{"formula": "amorphous SiO2 with 4.1 OH per nm²", "case": "reaction O-H* + HfCpCl3 → O-HfCl3* + CpH (HfCpCl3 = trichloro(cyclopentadienyl)hafnium) at a full inhibitor layer of (dimethylamino)trimethylsilane (bound by SiMe3(NMe2) + H* → SiC3H9* + C2H7N; 2.8 per nm²), less one molecule per cell,, 1.45 nm² cell", "xc": "optB88-vdW//r2SCAN+rVV10", "remark": "not checked against measurements; one patch of a glass that a learned potential made; the slab has a lower form", "transition-state energy relative to the separated reactants [eV]": 0.44, "Ea from the adsorbed state [eV]": 1.41, "ETS(inhibited) − ETS(uninhibited), each at its best site [eV]": 0.53, "energy change of reaction from isolated reactants to adsorbed products [eV]": -0.77, "ΔE, separated reactants → separated products [eV]": -0.21}
{"formula": "the transition state for diffusion of B into the Si-terminated tetragonal MoSi2(112) surface", "case": "1.2 B atoms/nm², between its most stable site up to 2.15 Å deep and that 2.15 to 4.3 Å deep", "xc": "rev-vdW-DF2", "largest atomic displacement in the host lattice [angstrom]": 1.69, "host-lattice strain energy [eV]": 2.56}